First-principles data

Calculations on B in Si(001) under +4% strain exposed to Sb at Δμ_Sb = −0.31 eV with VASP (PBE) yield a clearing chemical potential of -1.01 eV, a phase-boundary distance of 0.57 eV and a seg. energy of 0.112 eV. Calculations on the neutral OV center in 3C-SiC with a back C atom under (+1.2, +0.6, +1)% strain with r2SCAN with broken-symmetry determinants yield an E(S=0) − E(S=1) of 0.11 eV.